Calculated properties

- Rh4 Sc1 Si2 (space group #62), (110) face: DFT (r2SCAN) work function φ 4.23 eV